DFT results

[r2SCAN+D3(BJ)] SrCuZn3(100) [Cmcm, No. 63], t_film = 9.0 Å: DOS within ~0.2 eV of EF = 0.521 states/eV per atom
[PBEsol] Ti2WRu(110) [P4/mmm, No. 123], t_film = 10.9 Å: DOS within ~0.2 eV of EF = 1.105 states/eV per atom
[HSE06] Y5IrZn4 [P4/mmm]: DOS within ~0.2 eV of EF = 0.600 states/eV per atom
[LDA] Ti6Pb2O(10-10) [P-3m1, No. 164], t_film = 5.1 Å: DOS within ~0.2 eV of EF = 1.343 states/eV per atom
[PBEsol] Fe2PdNi6, thin (001)-oriented layer, about 7 Å thick, orientation given in the ordered crystal's axes, with cobalt in place of the outermost nickel: DOS within ~0.2 eV of EF = 1.310 states/eV per atom, spin polarization around the Fermi energy = -73.20 %, maximum atom-resolved spin moment = 2.752 μ_B
[r2SCAN+SOC] Ti2Pt2Pd(100) [P4/mbm, No. 127], t_film = 3.6 Å: DOS within ~0.2 eV of EF = 1.184 states/eV per atom
[r2SCAN] Ni2In2Bi(11-20) [P3m1, No. 156], t_film = 4.4 Å (remark: doubtful): DOS within ~0.2 eV of EF = 0.502 states/eV per atom
[LDA] Fe2Co3Pt4 [C2/m, No. 12]: DOS within ~0.2 eV of EF = 0.993 states/eV per atom, spin polarization around the Fermi energy = -46.35 %, maximum atom-resolved spin moment = 2.798 μ_B
[r2SCAN] Ag2Cu3, (101) film, about 8 Å thick, with In for the outermost Ag (remark: doubtful): DOS within ~0.2 eV of EF = 0.275 states/eV per atom
[LDA] Au5CuSn6(10-10) [P-31m, No. 162], t_film = 12.9 Å: DOS within ~0.2 eV of EF = 0.426 states/eV per atom
[LDA] AuSn5P4 [I4/mmm, No. 139]: DOS within ~0.2 eV of EF = 0.384 states/eV per atom
[HSE06] Nb5Ir4Pd(101) [P4/mmm, No. 123], t_film = 5.6 Å: DOS within ~0.2 eV of EF = 0.850 states/eV per atom